Crystal & Symmetry & System & Method & Remark & Result \\
\hline
barium cobalt arsenide (BaCo$_{6}$As$_{4}$) & I4/mmm & (1 0 1)-oriented surface, slab thickness = 3.7 Å & DFT (r2SCAN) & - & density of states within about 0.2 eV of the Fermi level 0.554 states/eV per atom; spin polarisation near the Fermi level -4.38 %; largest spin moment on one atom 1.992 μB \\
Y$_{2}$PTe & R-3m & - & DFT (r2SCAN) & - & density of states within about 0.2 eV of the Fermi level 0.369 states/eV per atom; mean Fermi velocity 5.953 10⁵ m/s \\
Ca3Ga4Al2 & C2/m & (010) surface, 8.8 Å film & hybrid DFT (HSE06) & - & density of states within about 0.2 eV of the Fermi level 0.453 states/eV per atom \\
intermetallic YbPb & P4/mmm & (1 1 0)-oriented surface, slab thickness = 5.0 Å & MVS & doubtful & density of states within about 0.2 eV of the Fermi level 0.395 states/eV per atom \\